Computed values

Cu2GeS2Te [No. 44] was studied in mBJ, where its hole mass (harmonic mean over directions) equals 0.388 m_e.
Within r2SCAN+D3(BJ)-ATM, Ca2VI6 [No. 162] (remark: doubtful) is found to have a mean electron effective mass of 2.65 electron masses.